Calculated properties

Compound; Space group; System; Theory; Result
Bi₂O₆PbRu; Pmm2, no. 25; -; r2SCAN; atomic volume 16.4 Å³/atom
cryolite-type Na3LuF6; P21/c; on the lattice of Na3ScF6; r2SCAN; "mean distance to the closest neighbouring atom 2.145 Å; average Lu-site bond length (6 nearest neighbors) 2.123 Å"